First-principles data

Formula & Space group & System & Method & Density of states within about 0.4 eV of the Fermi level [states/eV per atom] \\
\hline
rhombohedral CoNiSi$_2$As$_2$ & R3m, no. 160 & neutral Si vacancy (next to 6 As, 3 Co and 1 Ni), periodic cell with 24 atoms & RPBE & 0.473 \\
tetragonal Ta$_2$Se (tantalum selenide) & P4/nmm, no. 129 & S-on-Se substitution, 1 of 8 replaced & r2SCAN+D3(BJ) & 0.508 \\